DFT results

an adatom of N on free-standing monolayer 1T-HfS2 / HSE06 (remark: a further charge may be stable) / favored charge state with the Fermi energy at the gap centre: 0.00 e / most positive stable charge state: 1 e / q_min (stable charge states): -1 e
cubic RuAl (ruthenium aluminide) [Pm-3m], glide by [001] on the (110) slip plane, biaxially compressed by 2% in the plane / RPBE on r2SCAN geometries (remark: not checked against measurements) / unstable stacking-fault energy, relaxed only along the normal: 974 mJ/m²
ruthenium (0001) bearing a complete H adlayer in the fcc positions, O atom (bonded to O, and to Ru of the surface) of intact adsorbed O2, coverage 0.99 × 10¹⁴ cm⁻² / RPBE ΔSCF on r2SCAN+rVV10 geometries (remark: at best metastable, as a reacted form is lower; a bond of the surface opens) / O 1s core-level binding energy relative to EF (calibrated against one experimental peak): 530.47 eV
α-cristobalite SiO2 (101) with silanol number αOH = 4.9 nm⁻² (single silanols), O atom (in a molecule with no bond to the surface; bonded to H and C; accepting 2 H bonds from O, donating an H bond to O) of intact adsorbed BuOH, coverage 0.61 × 10¹⁴ cm⁻² / PBEsol ΔSCF on r2SCAN+rVV10 geometries (remark: its lab check passed, but had no case like this) / O 1s XPS binding energy referred to the vacuum level of the surface before adsorption and calibrated to a single measured peak: 538.82 eV / O 1s core-level shift with respect to the substrate line: 0.87 eV